Simulation summary

Crystal & Symmetry & Case & Functional & Remark & Result \\
\hline
BaHf4O12PbSr2 & I4/mmm & - & PBEsol & doubtful: it includes the strain energy of another functional's geometry & energy of mixing from BaSrHf2O6 and PbSrHf2O6 in the P4/mmm structure -0.488 meV/atom \\
AlSb (110) surface & - & 4.4 Å thin film & PBEsol & - & surface energy 0.54 J/m2 \\